DFT results

formula; space group; functional; result
Sc₃PtC; Pm3̄m; r2SCAN meta-GGA; "interband contribution to ε2 at 3 eV 16; interband contribution to ε2 at 5 eV 7.5"
Fe₁₅Ni; Pm3̄m; r2SCAN meta-GGA; "interband contribution to ε2 at 0.5 eV 21; interband contribution to ε2 at 0.75 eV 24; interband contribution to ε2 at 1 eV 21; interband contribution to ε2 at 1.25 eV 22; interband contribution to ε2 at 1.5 eV 22; interband contribution to ε2 at 2 eV 18"
YPd₂Al; R3̄m; r2SCAN meta-GGA; "interband contribution to ε2 at 3 eV 7.6; interband contribution to ε2 at 5 eV 6.4"
CuAg₅Ga₄; C2/m; r2SCAN meta-GGA; "interband contribution to ε2 at 0.5 eV 142; interband contribution to ε2 at 0.75 eV 77; interband contribution to ε2 at 1 eV 55; interband contribution to ε2 at 1.25 eV 42; interband contribution to ε2 at 1.5 eV 33; interband contribution to ε2 at 2 eV 22"
YPdIn₂; Cmcm; r2SCAN meta-GGA; "interband contribution to ε2 at 0.5 eV 43; interband contribution to ε2 at 0.75 eV 32; interband contribution to ε2 at 1 eV 35; interband contribution to ε2 at 1.25 eV 23; interband contribution to ε2 at 1.5 eV 23; interband contribution to ε2 at 2 eV 18"
Y4Ru2Ag; R-3m; r2SCAN meta-GGA; "interband contribution to ε2 at 3 eV 11; interband contribution to ε2 at 5 eV 8.2"
ordered Ta₂Ga₀.₅Al₀.₅B; P6̄m2; r2SCAN meta-GGA; "interband contribution to ε2 at 3 eV 14; interband contribution to ε2 at 5 eV 11"
La₄ZnGaO; Cmcm; r2SCAN meta-GGA; "interband contribution to ε2 at 0.5 eV 18; interband contribution to ε2 at 0.75 eV 32; interband contribution to ε2 at 1 eV 35; interband contribution to ε2 at 1.25 eV 35; interband contribution to ε2 at 1.5 eV 27; interband contribution to ε2 at 2 eV 18"
ScPdP; P2₁/m; r2SCAN meta-GGA; "interband contribution to ε2 at 3 eV 16; interband contribution to ε2 at 5 eV 8.4"
Ca₂Ni₃ZnGe₄; P4̄m2; r2SCAN meta-GGA; "interband contribution to ε2 at 3 eV 7.6; interband contribution to ε2 at 5 eV 7.8"
Ru₄PdAl₅; P4/mmm; r2SCAN meta-GGA; "interband contribution to ε2 at 3 eV 10; interband contribution to ε2 at 5 eV 5.3"
BaAgInBi₂; I4̄m2; r²SCAN+rVV10; "interband contribution to ε2 at 3 eV 18; interband contribution to ε2 at 5 eV 6.1"
CrRhAl2; Fm-3m; r2SCAN meta-GGA; "interband contribution to ε2 at 3 eV 11; interband contribution to ε2 at 5 eV 8.6"
SrRhV₂O₈; P3̄m1; r2SCAN meta-GGA; "interband contribution to ε2 at 3 eV 0.59; interband contribution to ε2 at 5 eV 5.6"
Mg₂HfPt₉; P4/mmm; r2SCAN meta-GGA; "interband contribution to ε2 at 0.5 eV 40; interband contribution to ε2 at 0.75 eV 33; interband contribution to ε2 at 1 eV 29; interband contribution to ε2 at 1.25 eV 28; interband contribution to ε2 at 1.5 eV 25; interband contribution to ε2 at 2 eV 27"
Ba2Ta5O9; P4/mmm; r2SCAN meta-GGA; "interband contribution to ε2 at 0.5 eV 0.73; interband contribution to ε2 at 0.75 eV 4.9; interband contribution to ε2 at 1 eV 11; interband contribution to ε2 at 1.25 eV 9.8; interband contribution to ε2 at 1.5 eV 8.1; interband contribution to ε2 at 2 eV 5.9"